{"compound": "hydrogen adatom on silicon-precovered ruthenium (0001) (15.7 × 10¹⁴ Si atoms/cm²)", "system": "surface cell area 1.59 nm²", "method": "RPBE//rev-vdW-DF2", "remark": "the same calculation in rev-vdW-DF2 missed its lab check on clean surfaces; the search may have missed a lower arrangement of the layer; the clean surface's cell may differ in width", "shift in adsorption energy vs. the clean surface (positive if weaker) [eV]": 0.17}
{"compound": "MoOF4* on O-precovered Mo(110), 8.0 O nm⁻²", "system": "surface cell area 1.12 nm²", "method": "optB88-vdW//rev-vdW-DF2", "remark": "the same calculation in rev-vdW-DF2 missed its lab check on clean surfaces; the layer rearranges into a higher form than its reference, and a lower one may exist; it may split as it lands", "shift in adsorption energy vs. the clean surface (positive if weaker) [eV]": 1.41}